First-principles data

## orthorhombic CeRbOSe [Pmm2], As(Se) defect, doped with 12.5% arsenic, biaxially strained by +1.2% in the ordered crystal's own (001) plane
GGA-PBEsol results
remark: doubtful
density of electronic states g(E) within roughly 0.4 eV on either side of the Fermi level: 1.132 states/eV per atom
spin polarisation near the Fermi level: 87.37 %

## Hf2TiVO8 [Pm], P substituting for O (site 3 of 8), 1 in 16
WC results
net spin magnetic moment per cell: 1 μ_B
largest atomic spin magnetic moment: 0.859 μ_B